## wurtzite GaN [P63mc], Be on Ga's site next to a vacancy of Ga, charge -2, spin 1, about C1 symmetry, nucleus: Ga with 4 N at 1.92 to 1.96 Å, 5.23 Å from the atom with the most spin
PBEsol on HSE06 geometries results
remark: the isotropic part lacks core polarization
⁶⁹Ga isotropic hyperfine coupling: -38.7 MHz
dipolar hyperfine coupling T(⁶⁹Ga) (A∥ = A_iso + 2T): 0.63 MHz

## monoclinic gallium oxide, Mg_Ga-Be_Ga complex, charge -1, spin 1/2, on the Ga site with 4 O at a mean 1.84 Å and the Ga site with 6 O at a mean 2.00 Å, about C1 symmetry, nucleus: Ga with 4 O at 1.83 to 1.86 Å, 3.53 Å from the atom with the most spin
r2SCAN on HSE06 geometries results
remark: the isotropic part lacks core polarization; in a test radical the isotropic part was over 25% off the all-electron value
⁶⁹Ga isotropic hyperfine coupling: -17.1 MHz
dipolar hyperfine coupling T(⁶⁹Ga) (A∥ = A_iso + 2T): 0.50 MHz